Calculated properties

At the AM05 level, Co1 Ga2(010) (space group Fddd, no. 70) (slab thickness = 6.5 Å) shows a work function of 4.38 eV.
According to PBEsol, As1 Cr2(001) (space group P4/nmm, no. 129) (slab thickness = 12.4 Å) has a work function of 4.10 eV.
At the LDA level, the (001) surface of Ti2NbCo3 (space group Imma) (17.6 Å film) shows a work function of 4.07 eV.
According to r²SCAN, Cr2 Mn1 V1(100) (space group I4/mmm, no. 139) (slab thickness = 4.0 Å) has a work function of 4.67 eV.
According to PBEsol, Au6 In2 Pd1(001) (space group C2/m, no. 12) (slab thickness = 8.0 Å) has a work function of 5.04 eV.
According to PBEsol, the (111) surface of L12 TaRh3 (space group Pm-3m) (8.9 Å film) has a work function of 5.04 eV.
According to r2SCAN+SOC, Ag1 Au5(10-10) (space group P-62m, no. 189) (slab thickness = 4.3 Å) (remark: doubtful) has a work function of 5.28 eV.
At the r²SCAN level, the (10-10) surface of La3Rh2NiSn3 (space group P-62m) (12.9 Å film) shows a work function of 2.52 eV.
At the r²SCAN level, Pd4 Si4 Sr1(100) (space group I4/m, no. 87) (slab thickness = 8.3 Å) shows a work function of 4.16 eV.
At the WC level, a thin (010)-oriented layer of Ag1 In5 La6 (≈8-Å-thick layer, film plane {110} in the underlying cubic frame, outermost In exchanged for Al) shows a work function of 2.88 eV.
At the PBEsol+SOC level, Al1 Co2 Mo1(110) (space group Fm-3m, no. 225) (slab thickness = 4.1 Å) shows a work function of 4.85 eV.
At the PBEsol level, the (11-20) surface of Co4NiCu2 (space group R3m) (6.1 Å film) shows a work function of 4.60 eV.